the reactant complex (RC) of the oxidative addition RuCl4(g) + H2O(g) → RuH(OH)Cl4(g) (spin multiplicity 1) was studied in ωB97X-D3(BJ), where its Hirshfeld group charge Q of the atoms originating from the first reactant equals -0.16 e.